| formula | space group | case | theory | calculated Eg^dir [eV] | median of the optical transition energies [eV] | energy relative to the unstrained structure [meV atom⁻¹] | mean biaxial stress (tension positive) [GPa] |
|---|---|---|---|---|---|---|---|
| NaLiRaSnSe4 | I-4, #82 | (001)-plane biaxial strain: -2.4%, cell clamped out of plane | HSE06 hybrid DFT | 3.025 | 6.553 | 9.555 | -2.270 |